DFT results

r²SCAN+rVV10 run on BeSnSb₂ (beryllium tin antimonide) in I4̄2d, (101) slab, outermost layer Sb, subsurface Be and, on the other side, outermost layer Sn, subsurface Sb finished: mean surface excess energy per unit area = 0.96 J/m², mean tensile surface stress averaged over in-plane directions = 1.4 N/m
r2SCAN run on YRhIr intermetallic in Imma, (011) slab, outermost layer Rh, subsurface Y and, on the other side, outermost layer Y, subsurface RhIr₂ finished: mean surface excess energy per unit area = 2.01 J/m², mean tensile surface stress averaged over in-plane directions = 3.3 N/m
r2SCAN run on C15 Pd₂Ca in Fd3̄m, (100) slab, outermost layer Ca, subsurface 2 Pd and, on the other side, outermost layer 2 Pd, subsurface Ca finished: mean surface excess energy per unit area = 1.33 J/m², mean tensile surface stress averaged over in-plane directions = 1.4 N/m
r2SCAN run on UCoGa in P-62m, (10-10) surface, ending in Ga over Co and, on the other side, ending in UCoGa over Ga finished: mean surface excess energy per unit area = 1.68 J/m², mean tensile surface stress averaged over in-plane directions = 1.1 N/m
r²SCAN+rVV10 run on La₄SnBi₂ intermetallic in I4̄2d, (101) slab, outermost layer Bi, subsurface La and Bi and, on the other side, outermost layer La, subsurface Bi finished: mean surface excess energy per unit area = 0.97 J/m², mean tensile surface stress averaged over in-plane directions = 0.4 N/m
r2SCAN run on SrNb5Se8 in C2/m, (100) surface, ending in 1.5 Se (out of 2 Se) over Nb and, on the other side, ending in 0.5 Se (out of 2 Se) over SrNb, 2 Se and Nb finished: mean surface excess energy per unit area = 1.00 J/m², mean tensile surface stress averaged over in-plane directions = 0.0 N/m
r2SCAN run on BaCe₂ZnS₅ (barium cerium zinc sulfide) in I4/mcm, (112) slab, outermost layer half a layer of Zn₂S₂, subsurface S finished: mean surface excess energy per unit area = 0.61 J/m², occupied surface-state energy relative to the VBM = 0.18 eV, mean tensile surface stress averaged over in-plane directions = 0.5 N/m
r2SCAN run on Ti₂W₅ intermetallic in R3̄m, (0001) slab, outermost layer Ti, subsurface W and, on the other side, outermost layer W, subsurface W finished: mean surface excess energy per unit area = 3.17 J/m², mean tensile surface stress averaged over in-plane directions = 2.0 N/m
r2SCAN run on Y₂MgCu₂ intermetallic in P4/mbm, (110) slab, outermost layer 2 Mg, subsurface Y and, on the other side, outermost layer Y, subsurface Cu finished: mean surface excess energy per unit area = 1.21 J/m², mean tensile surface stress averaged over in-plane directions = 0.3 N/m
r2SCAN run on Cr₃GaC (chromium gallium carbide) in Pm3̄m, (110) slab, outermost layer CrGaC, subsurface 2 Cr and, on the other side, outermost layer 2 Cr, subsurface CrGaC finished: mean surface excess energy per unit area = 2.22 J/m², mean tensile surface stress averaged over in-plane directions = 0.1 N/m
r2SCAN run on Ca₂Pd₂Ga intermetallic in C2/c, (001) slab, outermost layer half a layer of Ga, subsurface Ca finished: mean surface excess energy per unit area = 1.07 J/m², mean tensile surface stress averaged over in-plane directions = 1.1 N/m
r2SCAN run on MnFe₅ intermetallic in Amm2, (102) slab, outermost layer Fe, subsurface Fe and 2 Fe and, on the other side, outermost layer MnFe, subsurface 2 Fe finished: mean surface excess energy per unit area = 2.34 J/m², mean tensile surface stress averaged over in-plane directions = -0.3 N/m
r2SCAN run on Ca₃IrO₆ (calcium iridium oxide) in P2₁/c, (001) slab, outermost layer O, subsurface O and CaIr and, on the other side, outermost layer O, subsurface 2 Ca finished: mean surface excess energy per unit area = 1.22 J/m², occupied surface-state energy relative to the VBM = 0.36 eV, mean tensile surface stress averaged over in-plane directions = 0.1 N/m
r2SCAN run on WNiP₂ (tungsten nickel phosphide) in P6₃/mmc, (0001) slab, outermost layer Ni, subsurface P and, on the other side, outermost layer P, subsurface W finished: mean surface excess energy per unit area = 1.88 J/m², mean tensile surface stress averaged over in-plane directions = 3.2 N/m
r2SCAN run on ErFe2Ge2 in I4/mmm, (001) surface, ending in Er over Ge and, on the other side, ending in Ge over 2 Fe finished: mean surface excess energy per unit area = 1.68 J/m², mean tensile surface stress averaged over in-plane directions = 0.1 N/m
r2SCAN run on Nb₄VS₈ (niobium vanadium sulfide) in P6₃/mmc, (101̄1) slab, outermost layer half a layer of S, subsurface V, 2 S, 2 S and 4 Nb and, on the other side, outermost layer half a layer of S, subsurface 2 S and 4 Nb finished: mean surface excess energy per unit area = 1.09 J/m², mean tensile surface stress averaged over in-plane directions = 1.0 N/m